Crystal & Functional & Remark & Longitudinal speed of sound [km/s] & Transverse speed of sound [km/s] \\
\hline
amorphous Al72B28 oxynitride with 36% N & r²SCAN+rVV10 & a learned potential made the glass & 8.43 & 4.65 \\
amorphous aluminum boron germanium titanium oxide (Al$_{0.57}$B$_{0.22}$Ge$_{0.16}$Ti$_{0.05}$O$_{1.605}$) & r²SCAN+rVV10 & a learned potential made the glass & 6.70 & 3.75 \\
amorphous B54Si46 oxynitride with 25% N & r²SCAN+rVV10 & a learned potential made the glass & 6.03 & 3.54 \\
amorphous B2O3 & r²SCAN+rVV10 & a learned potential made the glass & 3.78 & 2.13 \\
amorphous Si52Y28B20 oxynitride with 48% N & r²SCAN+rVV10 & a learned potential made the glass & 6.66 & 3.60 \\
amorphous Si60B22Al18 oxynitride with 41% N & r²SCAN+rVV10 & a learned potential made the glass & 7.89 & 4.50 \\
amorphous silicon calcium boron oxide (Si$_{0.62}$Ca$_{0.23}$B$_{0.15}$O$_{1.695}$) & r²SCAN+rVV10 & a learned potential made the glass & 5.52 & 3.16 \\
amorphous Si90B10 oxynitride with 5% N & r²SCAN+rVV10 & a learned potential made the glass & 6.22 & 3.72 \\
amorphous Si50B22Mg18Al10 oxide & r²SCAN+rVV10 & a learned potential made the glass & 5.89 & 3.46 \\
amorphous silicon boron oxide (Si$_{0.64}$B$_{0.36}$O$_{1.82}$) & r²SCAN+rVV10 & a learned potential made the glass & 5.01 & 2.92 \\
amorphous silicon aluminum boron calcium oxide (Si$_{0.49}$Al$_{0.17}$B$_{0.17}$Ca$_{0.17}$O$_{1.66}$) & r²SCAN+rVV10 & a learned potential made the glass & 5.66 & 3.25 \\
amorphous boron silicon oxide (B$_{0.57}$Si$_{0.43}$O$_{1.715}$) & r²SCAN+rVV10 & a learned potential made the glass & 4.64 & 2.75 \\
amorphous SiBAlLaON (28.1 at.% Si, 4.3 at.% B, 3.9 at.% Al, 2.7 at.% La, 37.8 at.% O and 23.2 at.% N) & r²SCAN+rVV10 & a learned potential made the glass & 7.10 & 4.04 \\
amorphous BSiYON (24.9 at.% B, 10.3 at.% Si, 7.7 at.% Y, 32.6 at.% O and 24.6 at.% N) & r²SCAN+rVV10 & a learned potential made the glass & 6.36 & 3.52 \\
amorphous niobium tungsten tantalum oxide (Nb$_{0.36}$W$_{0.36}$Ta$_{0.28}$O$_{2.68}$) & r²SCAN+rVV10 & a learned potential made the glass; the cells have voids & 3.44 & 1.91 \\
amorphous Al39B32Si29 oxynitride with 49% N & r²SCAN+rVV10 & a learned potential made the glass & 8.40 & 4.81 \\
amorphous boron barium silicon oxide (B$_{0.66}$Ba$_{0.17}$Si$_{0.17}$O$_{1.5}$) & r²SCAN+rVV10 & a learned potential made the glass & 4.51 & 2.44 \\